First-principles data

formula	space group	functional	result
PtIrScMg	F-43m	DFT-LDA	average electron speed at the Fermi level 4.473 10⁵ m/s
ZnBeMg2Se4	I-42m	HISS+SOC	lowest zone-center optical phonon frequency (negative if imaginary) 88.34 1/cm